CH3CH(CH3)O* dissociation to CH3CHCH3* + O* on the TiN(100) surface exposing both N and Ti / optB88-vdW//rev-vdW-DF2 (remark: not checked against measurements) / energy change of the surface reaction, each species adsorbed on its own: 0.20 eV